Calculated properties

Crystal  Case  Theory  Remark  Result
Nb on W's site beside a vacancy of S in free-standing monolayer 2H-WS2  -  rev-vdW-DF2  a lower bound, as the guest's own compounds aren't counted; not checked against measurements  formation energy at q = 0 under tungsten-rich conditions with body-centered cubic niobium as the Nb source 1.16 eV; formation energy at q = 0 under sulfur-rich conditions with body-centered cubic niobium as the Nb source -0.08 eV
gaseous nBu  name: butyl radical  ωB97M-V//ωB97X-D3(BJ)  the ion is at best metastable  adiabatic electron affinity (AEA) -0.03 eV